Calculated properties

Calculations on Sr3MnO5 (C2/c) with r2SCAN+U yield a volume of 14.1 Å³/atom.
Calculations on trigonal Bi₄SnCr₂ (P3̄m1) with r2SCAN+rVV10 yield a volume of 27.7 Å³/atom.
Calculations on monoclinic ZrY₂GeSe₆ (P2₁/m) with r2SCAN+rVV10 yield a volume of 25.5 Å³/atom.
With r2SCAN meta-GGA, we obtain for orthorhombic MnTa₂B₄ (Immm) a volume of 10.0 Å³/atom.
With r2SCAN+rVV10, we obtain for triclinic ZnSi₂Bi₂ (P1) a volume of 25.3 Å³/atom.
Calculations on tetragonal AlNbZr (P4/nmm) with r2SCAN meta-GGA yield a volume of 19.4 Å³/atom.
Calculations on AgTaSb2Te6 (P-1) with r2SCAN+rVV10 yield a volume of 29.7 Å³/atom.
Calculations on Ni5ZrO4(BO3)2 (Pmc21) with HSE06 hybrid DFT yield a volume of 9.9 Å³/atom.